DFT results

crystal; symmetry; system; method; result
Sb₂Se₂Te; R3m, no. 160; Bi on the Sb site (Bi_Sb) (next to 6 Se), 1 in every 14 substituted; r2SCAN+D3(BJ); substitution energy E_sub -0.5 eV
Cu₂SnTe₃(100) slab; Imm2, no. 44; 8.6 Å thick film; r2SCAN+SOC; E_vac − EF 5.1 eV
Ni6Zn8Ga; R-3; (10-11) surface, 11.1 Å film; DFT (PBEsol); E_vac − EF 4.4 eV
MoIr2Co; I4/mmm; (100) surface, 5.7 Å film; DFT (r2SCAN); "mean nearest-neighbour (NN) spacing 2.619 Å; geometric slab thickness excluding atomic radii 3.800 Å; minimum nearest-neighbour distance 2.588 Å"
NbSiSb(100) slab; P4/nmm, no. 129; 5.4 Å thick film; TASK; theoretical bandgap energy 0.0 eV
NiAsO4; I41md; -; PBEsol+SOC; theoretical bandgap energy 0.0 eV
Zr₂Ta₃Ge₄(010) slab; P2₁/c, no. 14; 13.9 Å thick film; r2SCAN+SOC; near-Fermi-level density of states (DOS, window half-width ≈ 0.2 eV) 0.414 states/eV per atom
ZrNiGa; P6̄2m, no. 189; -; DFT (PBEsol); near-Fermi-level density of states (DOS, window half-width ≈ 0.4 eV) 0.500 states/eV per atom